the NbTaP2 (010) surface [Pc] (d_slab = 4.7 Å) was studied in PBEsol, where its mean nearest-neighbour distance equals 2.481 Å, its film thickness (nucleus to nucleus) equals 3.791 Å and its shortest interatomic contact equals 2.442 Å.